r2SCAN+rVV10 run on Mo(110) slab with a p(2×1) array of O adatoms in threefold-coordinated hollows (½ monolayer), surface Mo atom (bonded to 2 O and 10 Mo, and to C of the adsorbate; 1.0 Å below the adsorbate-free surface's top heavy atom) beside intact adsorbed tricarbonyl(1,3-cyclohexadiene)ruthenium, at a coverage of 0.89/nm² (remark: at best metastable, as a reacted form is lower) finished: minimum Mo–O bond length = 2.07 Å, d_max(Mo–O) = 2.08 Å, shortest Mo-Mo bond distance = 2.60 Å, largest bond length d(Mo–Mo) = 3.25 Å, r(Mo_surf–C_ads) = 2.24 Å